* hydrogen abstraction from N2H4* by hfac* yielding NH2NH* and Hhfac* on the (100) face of rhodium, Hhfac: hexafluoroacetylacetone (enol), hfac: hexafluoroacetylacetonate: harmonic transition-state theory on RPBE//rev-vdW-DF2 log10 of the backward rate constant in s⁻¹ (300 °C, per site at unit coverages) 8.9